Simulation summary

[CHGNet 0.3.0 (machine-learned potential)] AlTiB4 in P6/mmm, #191, under biaxial strain of +1.5% in the (11-20) plane: energy relative to the unstrained cell = 2.445 meV/atom, mean in-plane stress, positive in tension = 3.121 GPa